DFT (r2SCAN) predicts that an In atom (bonded to 5 O; 3.18 Å from the defect) at an O vacancy with one H 3.9 Å away (charge +1; as H on metal; the missing O was bonded to 1 In and 3 Zn; the metals nearest to the vacant site are Zn at 2.0 Å, Zn at 2.1 Å, Zn at 2.4 Å, In at 2.5 Å and In at 3.0 Å) in a-In–Ga–Zn–O with cation ratio In:Ga:Zn = 3:1:1 (remark: such values missed their lab check, which had only other elements; a learned potential made the glass) has a C_Q (e²qQ/h) of ¹¹⁵In of 258 MHz and an electric field gradient asymmetry parameter of 0.79.
DFT (r2SCAN) predicts that an In atom (with a share of the trapped electrons; neighbours O at 2.10, 2.28 and 2.33 Å; H at 1.86 Å; nearest metal Ga at 2.60 Å; 1.84 Å from the defect) at an O vacancy with one H 2.3 Å away (charge -1; as H on metal; the missing O was bonded to 2 In and 2 Ga; the metals nearest to the vacant site are In at 1.8 Å, Ga at 2.2 Å, In at 2.4 Å, Ga at 2.4 Å and In at 2.8 Å) in amorphous In-Ga-Zn oxide (In:Ga:Zn = 3:2:1) (remark: such values missed their lab check, which had only other elements; a learned potential made the glass; metals trap two of the electrons, and in HSE06 such forms are almost never as stable as charge +1) has a C_Q (e²qQ/h) of ¹¹⁵In of -371 MHz and an electric field gradient asymmetry parameter of 0.42.
DFT (r2SCAN) predicts that an In atom (bonded to 6 O; 2.74 Å from the defect) at interstitial H (charge +1; as a hydroxyl; nearest metals In at 2.6 Å, In at 2.7 Å, In at 3.1 Å, In at 3.3 Å and In at 3.4 Å) in amorphous In2O3 (remark: such values missed their lab check, which had only other elements; a learned potential made the glass; includes a lasting rearrangement of the glass) has a C_Q (e²qQ/h) of ¹¹⁵In of -264 MHz and an electric field gradient asymmetry parameter of 0.84.
HSE06 on r²SCAN geometries predicts that an In atom (bonded to 5 O; 3.68 Å from the defect) at interstitial H (charge -1; as a hydroxyl; nearest metals Zn at 2.5 Å, Zn at 2.5 Å, In at 2.7 Å, Ga at 2.7 Å and Zn at 3.2 Å) in a-In–Ga–Zn–O with cation ratio In:Ga:Zn = 2:1:3 (remark: such values missed their lab check, which had only other elements; a learned potential made the glass; it may ionize in a larger cell; metals trap two of the electrons, and in HSE06 such forms are almost never as stable as charge +1) has a C_Q (e²qQ/h) of ¹¹⁵In of -157 MHz.
HSE06 on r²SCAN geometries gives an In atom (with a share of the trapped electrons; neighbours O at 2.09, 2.15, 2.19 and 2.45 Å; nearest metal Zn at 2.65 Å; 1.82 Å from the defect) at an O vacancy holding one H (charge -1; as H on metal; the missing O was bonded to 2 In, 1 Ga and 1 Zn; nearest metals In at 1.8 Å, Zn at 1.9 Å, Ga at 2.3 Å, In at 2.6 Å and Zn at 3.0 Å) in non-crystalline InGaZnO4 (remark: such values missed their lab check, which had only other elements; a learned potential made the glass; it may ionize in a larger cell; metals trap two of the electrons, and in HSE06 such forms are almost never as stable as charge +1) a C_Q (e²qQ/h) of ¹¹⁵In of -328 MHz and an electric field gradient asymmetry parameter of 0.28.
DFT (r2SCAN) predicts that an In atom (bonded to 5 O; to 6 O without the defect; 2.52 Å from the defect) at an O vacancy (charge +2; the missing O was bonded to 1 In and 2 Ga; nearest metals Ga at 1.9 Å, Ga at 2.3 Å, In at 2.5 Å, In at 3.0 Å and Ga at 3.2 Å) in a-In–Ga–Zn–O with cation ratio In:Ga:Zn = 2:3:1 (remark: such values missed their lab check, which had only other elements; a learned potential made the glass) has a C_Q (e²qQ/h) of ¹¹⁵In of 199 MHz and an electric field gradient asymmetry parameter of 0.66.
DFT (r2SCAN) gives an In atom (bonded to 5 O at 2.11 to 2.20 Å) in a-In-Zn-O (cation ratio In:Zn = 1:3) (defect-free, quenched sample 6) (remark: such values missed their lab check, which had only other elements; a learned potential made the glass) a C_Q (e²qQ/h) of ¹¹⁵In of 169 MHz and an electric field gradient asymmetry parameter of 0.59.
HSE06 on r²SCAN geometries predicts that an In atom (bonded to 5 O; 3.41 Å from the defect) at interstitial H (charge -1; as H on metal; nearest metals Zn at 1.6 Å, In at 1.8 Å, Zn at 2.3 Å, Zn at 3.3 Å and In at 3.4 Å) in a-In-Zn-O (cation ratio In:Zn = 1:2) (remark: such values missed their lab check, which had only other elements; a learned potential made the glass; usually not the lowest form at this charge; the sign means little, as η is near 1) has a C_Q (e²qQ/h) of ¹¹⁵In of -234 MHz.